Task: estimate the r2SCAN+rVV10 result for atomic N adsorbed on chlorinated monoclinic HfO2(-111), with 2.3 terminal Cl and 6.9 bridging Cl per nm² (coverage 0.76 per nm²) (remark: at best metastable, as a reacted form is lower in r2SCAN+rVV10).
Answer: shortest bond from adsorbate N to surface Hf 2.18 Å and shortest bond from adsorbate N to surface Cl 1.69 Å